First-principles data

Crystal, Symmetry, Functional, Bulk modulus [GPa], observed
Mg6SiSnGe, "Imm2, No. 44", PBEsol, 51, -
rock-salt NaF, Fm-3m, rev-vdW-DF2, 42, "bulk modulus 48.5 GPa (single crystal, 300 K, from measured single-crystal elastic constants)"
Ga2AlTl3Se5Te, "Cm, No. 8", SevenNet-0+D3(BJ) (machine-learned potential), 30, -
Li3TlTe2Se, P4/mmm, revPBE, 26, -
LiMg2Ag3, P-3m1, MACE-MPA-0 (machine-learned potential), 48, -
Na2KN9, "C2/m, No. 12", PBEsol, 23, -
Yb4SO3, "Pm-3m, No. 221", PBE, 92, -
InAl2Cu3O6, "C2/m, No. 12", MACE-MPA-0 (machine-learned potential), 142, -
CsTlClBr, P4mm, PBE, 11, -
LiNaS, "F-43m, No. 216", PBE, 34, -
IrRh2Al3, P-3m1, PBE, 208, -
Ga3PAsSb, P3m1, PBE, 57, -